* Ce-doped α-Ga2O3 (space group R-3c), 1.56% Ce on the Ga sublattice, 6.5×10²⁰ cm⁻³, neutral dopants on a regular lattice, r2SCAN cell of the dopant-free crystal, SOC off: r2SCAN (remark: the same calculation in HSE06 missed its lab check; dopant states pin the Fermi level, so the carrier count is an estimate) Fermi energy E_F above the valence-band maximum (VBM) 3.982 eV
* Al_Cd-doped wurtzite CdSe (P63mc, 1.39% of Cd sites, 2.4×10²⁰ cm⁻³), periodic impurity array (q = 0), undoped r2SCAN+rVV10 latt. params., w/o SOC: r2SCAN (remark: the same calculation in HSE06 missed its lab check) Fermi energy E_F above the valence-band maximum (VBM) 1.922 eV, absorption-edge blueshift 0.893 eV, conduction-electron optical mass m_opt 0.262 m_0, unscreened plasma frequency 1.13 eV
* InSb (space group F-43m) doped with 2.3×10²⁰ cm⁻³ S occupying 1.56% of the Sb sublattice, periodic impurity array (q = 0), undoped r2SCAN+rVV10 latt. params., w/o SOC: r2SCAN (remark: the same calculation in HSE06 missed its lab check; the band is ill-defined at some k-points; the Fermi level is uncertain; the sampled k-points may miss some valleys) Fermi energy E_F above the valence-band maximum (VBM) 0.927 eV, absorption-edge blueshift 0.867 eV
* In2O3 (cubic, Ia-3) with a substitutional Te content of 9.5×10²⁰/cm³ (3.12% of In lattice sites), uncharged dopants in a regular array, each next to 6 oxygen atoms, r2SCAN lattice as before doping, point symmetry 3 at the dopant, SOC ignored: LAK on r²SCAN geometries (remark: the same calculation in HSE06 missed its lab check; another form is close in energy, and other methods may prefer it) Fermi energy E_F above the valence-band maximum (VBM) 3.210 eV, absorption-edge blueshift 1.309 eV, conduction-electron optical mass m_opt 0.436 m_0, unscreened plasma frequency 1.74 eV